| formula | case | theory | remark | result |
|---|---|---|---|---|
| interstitial O atom close to the interface of HfO2/SiO2 with Si0.5Ge0.5(001) pseudomorphically strained to Si | 0.8 Å deep in a-SiO2 from interface 1 (top (001) surface of Si0.5Ge0.5), bonded to 2 Si at q = 0, to 2 Si at q = -2 | TASK | one site in one model; its rebonding leaves an atom further out short of a bond; not converged with the cell's size; the same calculation in HSE06 missed its lab check | trap energy ET − EV for the 0/-1 transition, with respect to the Si0.5Ge0.5 valence band 0.46 eV |
| V_Ge near the SiO2/Si0.5Ge0.5(001) interface with Si0.5Ge0.5 coherently strained to Si | Si0.5Ge0.5 side of interface 2, d = 6.2 Å, NN = 2 Ge + 2 Si | TASK | one site in one model; not converged with the cell's size; the same calculation in HSE06 missed its lab check | trap energy ET − EV for the 0/-1 transition, with respect to the Si0.5Ge0.5 valence band 0.08 eV; trap energy ET − EV for the -1/-2 transition, with respect to the Si0.5Ge0.5 valence band 0.33 eV |